compound  space group  case  theory  remark  result  measured
TaTi$_{3}$Si$_{4}$  Pmmm  -  r2SCAN meta-GGA  -  density of states N(E) averaged over approximately E$_{F}$ ± 0.4 eV 0.546 states/eV per atom  -
Ga$_{2}$PN  C2/m  -  DFT-LDA  -  density of states N(E) averaged over approximately E$_{F}$ ± 0.4 eV 0.071 states/eV per atom  -
Ba$_{2}$ZrNbO$_{6}$  P4/mmm  point defect V$_\text{Ba}$[0], 30-site supercell  r2SCAN meta-GGA  -  density of states N(E) averaged over approximately E$_{F}$ ± 0.4 eV 0.085 states/eV per atom  -
TiMoC2  R-3m  Cl substituting for C, 1 in 14  DFT-LDA  -  density of states N(E) averaged over approximately E$_{F}$ ± 0.4 eV 0.411 states/eV per atom  -
PtMoSe$_{3}$Te  P3m1  -  rev-vdW-DF2  -  density of states N(E) averaged over approximately E$_{F}$ ± 0.4 eV 0.475 states/eV per atom  -
ordered W$_{0.75}$Mo$_{0.25}$Si$_{2}$  P2/m  point defect In$_\text{Si}$ (site 1 of 4), 12.5% In doping  DFT (PBE)  -  density of states N(E) averaged over approximately E$_{F}$ ± 0.4 eV 0.244 states/eV per atom  -
Ru3Rh  P-6m2  -  r²SCAN+SOC  -  density of states N(E) averaged over approximately E$_{F}$ ± 0.4 eV 0.860 states/eV per atom  -
CsCl-type NiAl  -  point defect Ga$_\text{Al}$, 12.5% Ga doping  r2SCAN meta-GGA  -  density of states N(E) averaged over approximately E$_{F}$ ± 0.4 eV 0.435 states/eV per atom  -
TiVO$_{4}$  -  2D form  DFT-LDA  doubtful  density of states N(E) averaged over approximately E$_{F}$ ± 0.4 eV 0.507 states/eV per atom; degree of spin polarisation around E$_{F}$ 84.71 %  -
VMn$_{2}$Al  Fm$\bar{3}$m  point defect Ni$_\text{Al}$, 12.5% Ni doping  DFT (PBEsol)  doubtful  density of states N(E) averaged over approximately E$_{F}$ ± 0.4 eV 0.743 states/eV per atom; degree of spin polarisation around E$_{F}$ -59.90 %; net μ$_{spin}$ per cell 18.25 μB; maximum local spin moment 1.611 μB  -
TiMoSe$_{2}$Te$_{2}$  P3m1  -  PBE+D3(BJ)  -  density of states N(E) averaged over approximately E$_{F}$ ± 0.4 eV 0.469 states/eV per atom  -
Ti$_{4}$VCrC$_{4}$  P$\bar{1}$  point defect B$_\text{C}$ (next to 2 Cr, 3 Ti and 1 V), site fraction 1/12  DFT-LDA  -  density of states N(E) averaged over approximately E$_{F}$ ± 0.4 eV 0.553 states/eV per atom  -
BaHfCCl  R3m  -  DFT (PBE)  -  density of states N(E) averaged over approximately E$_{F}$ ± 0.4 eV 0.345 states/eV per atom  -
Ge7C  P-43m  As substituting for C, 1 in 4  DFT (PBE)  -  density of states N(E) averaged over approximately E$_{F}$ ± 0.4 eV 0.126 states/eV per atom  -
Rh$_{2}$Sn  Pnma  point defect In$_\text{Sn}$, 12.5% In doping  DFT (PBE)  -  density of states N(E) averaged over approximately E$_{F}$ ± 0.4 eV 0.736 states/eV per atom  -
NbWS$_{3}$Te  P3m1  ε$_{biaxial}$ = +0.8%, strain plane (0001) in the ordered-cell basis  rev-vdW-DF2  doubtful  density of states N(E) averaged over approximately E$_{F}$ ± 0.4 eV 0.421 states/eV per atom  -
SnSi$_{3}$CGe$_{3}$  Pmm2  point defect Bi$_\text{Sn}$, site fraction 1/4  DFT-LDA  -  density of states N(E) averaged over approximately E$_{F}$ ± 0.4 eV 0.162 states/eV per atom  -
MnB2  P6/mmm  -  DFT (PBEsol)  -  density of states N(E) averaged over approximately E$_{F}$ ± 0.4 eV 0.268 states/eV per atom; maximum local spin moment 2.169 μB  ordered moment = 2.6 μB (for Mn, 77 K)
Cu$_{3}$Sn  P6$_{3}$/mmc  -  r2SCAN meta-GGA  -  density of states N(E) averaged over approximately E$_{F}$ ± 0.4 eV 0.268 states/eV per atom  -
Si$_{2}$CGe  P3m1  point defect N$_\text{C}$ (site 1 of 2), site fraction 1/8  r²SCAN+rVV10  -  density of states N(E) averaged over approximately E$_{F}$ ± 0.4 eV 0.164 states/eV per atom  -
Ti$_{2}$TaNbMo$_{2}$Si$_{12}$  C2  -  DFT (PBE)  -  density of states N(E) averaged over approximately E$_{F}$ ± 0.4 eV 0.326 states/eV per atom  -
Zr$_{3}$Cu$_{3}$PdSi$_{2}$  P$\bar{6}$2m  -  DFT-LDA  -  density of states N(E) averaged over approximately E$_{F}$ ± 0.4 eV 0.501 states/eV per atom  -
TiMoSe$_{4}$  P$\bar{6}$m2  point defect As$_\text{Se}$ (next to 3 Mo), 25% As doping  r²SCAN+rVV10  -  density of states N(E) averaged over approximately E$_{F}$ ± 0.4 eV 0.545 states/eV per atom  -
ZrMoN$_{2}$  P$\bar{6}$m2  point defect W$_\text{Mo}$, 25% W doping  optB88-vdW  -  density of states N(E) averaged over approximately E$_{F}$ ± 0.4 eV 0.430 states/eV per atom  -